crystal	system	theory	remark	C_Q(¹⁷O) [MHz]	EFG asymmetry parameter η
amorphous In-Ga-Zn oxide (In:Ga:Zn = 5:1:3)	O atom (bonded to 2 In, 1 Ga and 1 Zn; 3.16 Å from the defect) at an O vacancy holding two H (charge 0; as two H on metals; the missing O was bonded to 2 In, 1 Ga and 1 Zn; nearest metals Zn at 2.1 Å, Ga at 2.1 Å, In at 2.2 Å, In at 2.3 Å and In at 3.4 Å)	DFT (r2SCAN)	such values missed their lab check; a learned potential made the glass	3.57	0.67
amorphous Ga-Zn mixed oxide with a molar Ga-to-Zn ratio of 2:1	O atom (bonded to 2 Ga and 1 Zn at 1.82 to 1.92 Å), pristine structure from quench run 4	DFT (r2SCAN)	such values missed their lab check; a learned potential made the glass	4.45	0.26